Calculated properties

* Ag2In3Bi (110) (Fmm2, no. 42), d_slab = 9.9 Å: GGA-PBEsol surface formation energy 0.6 J/m²
* Ag2Cu5 (I4/mmm), (001) surface, 11.9 Å film: GGA-PBEsol N(E) within ~0.2 eV of EF 0.316 states/eV per atom
* CsReCl6 (11-20) (R-3, no. 148), d_slab = 4.7 Å: HSE12s (remark: doubtful: this k-mesh is coarse for a metal) valence band maximum below the vacuum level 7.6 eV
* SrTe2 (I4/mcm, no. 140): r²SCAN calculated widest band gap in the vicinity of the Fermi level 0.577 eV, calculated occupied-unoccupied gap 0.577 eV